Within PET-MAD-S 1.6 (machine-learned potential), Cd₃Te₂Se (space group Cmc2₁) is found to have an energy of mixing from CdSe and CdTe in the P63mc structure of 6.187 meV/atom.
Cd₆Te₅Se (space group P31m) was studied in B1WC (remark: doubtful: it includes the strain energy of another functional's geometry), where its energy of mixing from CdSe and CdTe in the P63mc structure equals 4.578 meV/atom.